{"formula": "Pt3Sb2", "sg": "Ibam", "case": "(110) surface, 11.1 Å film", "xc": "rev-vdW-DF2", "density of states within about 0.2 eV of the Fermi level [states/eV per atom]": 0.453}
{"formula": "Ba2ZrPdO6", "sg": "Fm-3m", "case": "V substituting for Zr, 1 in 4", "xc": "r²SCAN", "remark": "doubtful", "net spin moment of the cell [μB]": 0.407, "largest spin moment on one atom [μB]": 0.100}
{"formula": "Co5NiRu", "sg": "R3m", "xc": "PET-OMat-S (machine-learned potential)", "lowest optical phonon at the zone centre (negative if imaginary) [cm⁻¹]": 63.92}
{"formula": "FrLiPo2Zn", "sg": "I-4m2", "xc": "r²SCAN", "volume [Å³/atom]": 34.8}
{"formula": "Hf4ZnAlN2", "sg": "P-6m2", "case": "(11-20) surface, 8.0 Å film", "xc": "MS0", "work function [eV]": 3.15}
{"formula": "ZrNb3C2N2", "sg": "P4/mmm", "xc": "r²SCAN", "formation energy [eV/atom]": -1.11}
{"formula": "Pt3S2Se3Te", "sg": "Cm", "case": "isolated sheet, 2 layers", "xc": "r²SCAN", "remark": "doubtful", "electron affinity [eV]": 4.27}
{"formula": "Fe4CoPd2Ni", "sg": "P4mm", "case": "(110) surface, 7.5 Å film", "xc": "r²SCAN", "density of states within about 0.2 eV of the Fermi level [states/eV per atom]": 0.668, "spin polarisation near the Fermi level [%]": -54.57, "largest spin moment on one atom [μB]": 3.397}
{"formula": "Al2BaTe4", "sg": "P4/nbm", "case": "(100) surface, 4.2 Å film", "xc": "HSE", "mean distance to the nearest neighbour [Å]": 2.765, "distance between the film's outermost nuclei [Å]": 2.749, "shortest distance between two atoms [Å]": 2.632}
{"formula": "Cd3MgTe4", "sg": "Amm2", "case": "zinc-for-cadmium substitution (Zn(Cd)) (site 1 of 2), 1 in 12", "xc": "r²SCAN", "substitution energy [eV]": 0.06}
{"formula": "CuF6K2Ni", "sg": "I4/mmm", "case": "barium-for-potassium substitution (Ba(K)), 1 in 6", "xc": "GGA-PBEsol", "substitution energy [eV]": -3.10}
{"formula": "Cl2Cu2O", "sg": "Fddd", "case": "phosphorus-for-oxygen substitution (P(O)), 1 in 6", "xc": "GGA-PBEsol", "substitution energy [eV]": 1.41}
{"formula": "Cl5ILi4Tl2", "sg": "I-42m", "xc": "HSE", "density [g/cm³]": 4.001, "mean distance to the nearest neighbour [Å]": 2.552, "lattice constant a [Å]": 5.601, "lattice constant c [Å]": 19.60, "mean distance from I to its 2 nearest neighbours [Å]": 2.708, "mean distance from Cl to its 2 nearest neighbours [Å]": 2.414}
{"formula": "PdSn4", "sg": "P4/nbm", "case": "(101) surface, 8.5 Å film", "xc": "r²SCAN", "density of states within about 0.2 eV of the Fermi level [states/eV per atom]": 0.335}
{"formula": "Cs2MnSnTe4", "sg": "P-1", "case": "Bi substituting for Mn, 1 in 4", "xc": "GGA-PBEsol", "remark": "doubtful: the moment doesn't fit the electron count, so bands are partly filled on this k-mesh", "calculated gap between filled and empty levels [eV]": 0.000}
{"formula": "PdSi3Sr", "sg": "I4mm", "xc": "HSEsol", "density of states within about 0.2 eV of the Fermi level [states/eV per atom]": 0.289}